Simulation summary

(10-10)-oriented CrLiRb2I6 surface (P-3m1), slab thickness = 20.5 Å
functional: HISS
theoretical band gap: 2.28 eV